Calculated properties

Calculations on Na2Ge2O5 (space group Ima2, No. 46) with r2SCAN yield a shear modulus of 74 GPa and a Young's modulus of 186 GPa.

With r2SCAN, we obtain for Ba2Ca2MgSi2N6 (space group C2/c) a shear modulus of 48 GPa and a Young's modulus of 123 GPa.

With r2SCAN, we obtain for TiRe2FeAl2 (space group C2/m, No. 12) a shear modulus of 65 GPa and a Young's modulus of 175 GPa.

With r2SCAN+U, we obtain for Ge2MoO6 (space group P21/c, No. 14) a shear modulus of 114 GPa and a Young's modulus of 295 GPa.

With r2SCAN, we obtain for SnTa2O6 (space group P21/m, No. 11) a shear modulus of 27 GPa and a Young's modulus of 68 GPa.

Calculations on NiPtSi2 (space group Pmn21, No. 31) with r2SCAN yield a shear modulus of 83 GPa and a Young's modulus of 217 GPa.

With r2SCAN+rVV10, we obtain for (NH4)3CsSn4Cl12 (space group P1, No. 1) a shear modulus of 4 GPa and a Young's modulus of 10 GPa.

Calculations on Zr2N2Te (space group P-3m1) with r2SCAN yield a shear modulus of 72 GPa and a Young's modulus of 185 GPa.